First-principles data

Task: estimate the r²SCAN result for Sr2YPd4Ge3 (space group P-4m2).
Answer: avg. Bader charge (Sr) 1.39 e, avg. Bader charge (Y) 1.60 e, avg. Bader charge (Pd) -0.85 e and avg. Bader charge (Ge) -0.33 e

Task: estimate the r²SCAN result for Tl2CuMnS4 (space group Fddd).
Answer: avg. Bader charge (Tl) 0.67 e, avg. Bader charge (Cu) 0.58 e, avg. Bader charge (Mn) 1.14 e and avg. Bader charge (S) -0.76 e

Task: estimate the r2SCAN+rVV10 result for Au2P2S6 (space group C2/m).
Answer: avg. Bader charge (Au) 0.35 e, avg. Bader charge (P) 1.46 e and avg. Bader charge (S) -0.60 e

Task: estimate the r²SCAN result for BaIn3 (space group Cmcm).
Answer: avg. Bader charge (Ba) 1.17 e and avg. Bader charge (In) -0.39 e

Task: estimate the r²SCAN result for YCr6Ge6 (space group Amm2).
Answer: avg. Bader charge (Y) 1.64 e, avg. Bader charge (Cr) 0.50 e and avg. Bader charge (Ge) -0.78 e

Task: estimate the r²SCAN result for Ca2YCu2Al7 (space group R-3m).
Answer: avg. Bader charge (Ca) 1.25 e, avg. Bader charge (Y) 1.64 e, avg. Bader charge (Cu) -1.94 e and avg. Bader charge (Al) -0.04 e

Task: estimate the r²SCAN result for Y8NiPd2 (space group C2/m).
Answer: avg. Bader charge (Y) 1.08 e, avg. Bader charge (Ni) -2.92 e and avg. Bader charge (Pd) -2.87 e

Q: What does r²SCAN give for SrSn(IO3)6 (space group R-3)?
A: The avg. Bader charge (Sr) is 1.73 e, the avg. Bader charge (Sn) is 2.65 e, the avg. Bader charge (I) is 2.70 e and the avg. Bader charge (O) is -1.14 e.